Computed values

Crystal; Space group; Case; Functional; DOS near E_F (about ±0.2 eV) [states/eV per atom]
Ag₃Ga; P6̄m2; cell parameters taken from AuAg₃; hybrid DFT (HSE06); 0.217